Computed values

Within r²SCAN+rVV10//rev-vdW-DF2, Co(0001) with adsorbed CCHCCHCO (remark: the same calculation in rev-vdW-DF2 missed its lab check; its magnetic state may differ from rev-vdW-DF2's) is found to have a formation energy (against CH4(g), H2O(g) and H2(g)) of 7.48 eV.
Within r²SCAN, interstitial O near the interface of amorphous Al2O3 on amorphous InGa3Zn2O8 (0.9 Å into the amorphous InGa3Zn2O8 from interface 2, bonded to 1 Al + 1 Ga + 1 O at charge +2, bonded to 1 Ga + 1 In + 1 Zn at charge -2, Fermi level at the VBM of amorphous InGa3Zn2O8, against O2 molecules) (remark: one site in one model; not checked against measurements) is found to have a formation energy (charge +1) of 0.94 eV and a formation energy (charge 0) of 0.88 eV.
Within rev-vdW-DF2, CH2CHC adsorbed at the Ru/Si-terminated (110) face of CsCl-type RuSi (remark: this method missed its lab check) is found to have a formation energy (against CH4(g) and H2(g)) of 3.27 eV.
Within optB88-vdW//rev-vdW-DF2, Ti(N(CH3)2) adsorbed on Si/Ti-terminated C54-TiSi2(131) (axes a < b < c) (remark: the same calculation in rev-vdW-DF2 missed its lab check) is found to have a formation energy (against Ti(s), CH4(g), NH3(g) and H2(g)) of 0.21 eV.